DFT results

Within DFT-r2SCAN, Bi on the Sb site (next to 4 In) in In5AlP3Sb3 (Cm) (substituted fraction x = 1/9) is found to have a computed gap between filled and empty levels of 0.193 eV.

Within GW (G0W0 from r²SCAN), a neutral N interstitial in H2HgNCl (Pmma) (supercell of 40 atoms) is found to have a computed gap between filled and empty levels of 2.894 eV.

Ga substituting for Sn (site 1 of 2) in Sn2GeSi11 (Cm) (1 in 6) was studied in OFR2, where its computed gap between filled and empty levels equals 0.000 eV.

Within DFT-HSE06, As on the O site in ringwoodite (magnesium orthosilicate) (substituted fraction x = 1/16) is found to have a computed gap between filled and empty levels of 0.000 eV, a net spin moment of the cell of 1 μB and a largest spin moment on one atom of 0.414 μB.

ZnPbF6 (R-3) was studied in DFT-HSE06, where its computed gap between filled and empty levels equals 4.013 eV.

Within DFT-PBEsol, a neutral H interstitial defect in BeCdHg6Se8 (P-42m) (supercell of 32 atoms) is found to have a computed gap between filled and empty levels of 0.000 eV.

Within DFT-HSE06, Pt substituting for Zn in chalcopyrite ZnSnAs2 (I-42d) (1 in 8) is found to have a computed gap between filled and empty levels of 0.000 eV.

Within DFT-HSE06, a neutral W interstitial in W4STe7 (Pm) (24-atom cell) is found to have a computed gap between filled and empty levels of 0.038 eV.

Within DFT-HSE06, Cl on the O site (site 1 of 2) in Rb4RhO5 (I4) (substituted fraction x = 1/15) is found to have a computed gap between filled and empty levels of 0.597 eV, a net spin moment of the cell of 8 μB and a largest spin moment on one atom of 1.304 μB.

Within DFT-HSE06, Sn3Ge12Si (P3m1) is found to have a computed gap between filled and empty levels of 0.070 eV.

Sn2Ge11Si3 (Pm) was studied in DFT-r2SCAN, where its computed gap between filled and empty levels equals 0.000 eV.

Pb on the In site (site 3 of 3) in In3GaSe4 (Cm) (substituted fraction x = 1/12) was studied in rVV10 (remark: doubtful: it relaxed to a cell whose proportions differ from the given one's by over 8%), where its computed gap between filled and empty levels equals 0.000 eV.

Within HISS, As substituting for Se in MgSe (P42/mnm) (1 in 16) is found to have a computed gap between filled and empty levels of 1.915 eV, a net spin moment of the cell of 1 μB and a largest spin moment on one atom of 0.460 μB.

K6Cd6OCl17 (C2) was studied in DFT-r2SCAN, where its computed gap between filled and empty levels equals 1.577 eV.

A neutral Si vacancy (site 4 of 10) in Sn3GeSi10 (R3m) (42-atom cell) was studied in DFT-r2SCAN, where its computed gap between filled and empty levels equals 0.000 eV.

Zr on the Hg site in cinnabar mercuric telluride (substituted fraction x = 1/12) was studied in DFT (LDA), where its computed gap between filled and empty levels equals 0.000 eV.

Pb on the Sb site (site 4 of 5) in BeSb2 (C2/c) (dopant: Pb, 6.25%) was studied in AM05, where its computed gap between filled and empty levels equals 0.000 eV.

Within DFT-HSE06, a neutral Se vacancy (site 2 of 2) in Pb4Se3Te (I4/mmm) (supercell of 32 atoms) is found to have a computed gap between filled and empty levels of 0.000 eV.

Ni on the Si site (site 1 of 2) in 4H-silicon carbide (dopant: Ni, 25%) was studied in DFT-HSE06, where its computed gap between filled and empty levels equals 0.000 eV.

Bi substituting for Te (site 2 of 3) in Cd3SeTe2 (P-4m2) (1 in 8) was studied in optB88-vdW, where its computed gap between filled and empty levels equals 0.000 eV.

Bi substituting for S (site 7 of 8) in ZnS (P3m1) (1 in 24) was studied in DD-RSH-CAM, where its computed gap between filled and empty levels equals 0.000 eV.

A neutral As vacancy (site 1 of 2) in Ga3PAsSb (P3m1) (36-atom cell) was studied in DFT-PBEsol, where its computed gap between filled and empty levels equals 0.000 eV.

Ga substituting for Ge (site 3 of 3) in Ge3Si (Pmc21) (1 in 24) was studied in vdW-DF-cx, where its computed gap between filled and empty levels equals 0.000 eV.

Co on the Ti site in TiVO3 (R-3) (substituted fraction x = 1/8) was studied in DFT-PBEsol, where its computed gap between filled and empty levels equals 0.000 eV.

P on the O site in ferroelectric LN (substituted fraction x = 1/24) was studied in DD-r²SCANH, where its computed gap between filled and empty levels equals 2.532 eV, its net spin moment of the cell equals 1 μB and its largest spin moment on one atom equals 0.461 μB.

Within DD-r²SCANH, Au on the Zr site in pyrochlore-type lanthanum zirconate (substituted fraction x = 1/8) is found to have a computed gap between filled and empty levels of 2.525 eV, a net spin moment of the cell of 1 μB and a largest spin moment on one atom of 0.388 μB.

Within DFT-HSE06, a neutral H interstitial defect in Ca4BiTe2I (I4/mmm) (supercell of 32 atoms) is found to have a computed gap between filled and empty levels of 0.000 eV.

Within HSE12s, titanium(IV) sulfide (I41/amd) is found to have a computed gap between filled and empty levels of 0.047 eV.

Within rVV10, a neutral N interstitial in VNCl4 (P-1) (supercell of 36 atoms) is found to have a computed gap between filled and empty levels of 0.293 eV.

A neutral Cd vacancy (site 4 of 5) in Cd5ZnS4Te2 (P3m1) (supercell of 36 atoms) was studied in rev-vdW-DF2, where its computed gap between filled and empty levels equals 0.000 eV.

Zr substituting for Sn in 1T-SnSe2 (P-3m1) (1 in 9) was studied in DFT (LDA), where its computed gap between filled and empty levels equals 0.000 eV and its computed widest gap near the Fermi level equals 0.268 eV. In experiments on undoped SnSe2 (CdI2 type, P-3m1), the band gap is 0.97 eV (single crystal, 300 K, indirect, forbidden transitions, optical absorption edge).

Within DFT-r2SCAN, Au substituting for Cd in stannite Cu2CdGeSe4 (I-42m) (1 in 5) is found to have a computed gap between filled and empty levels of 0.000 eV.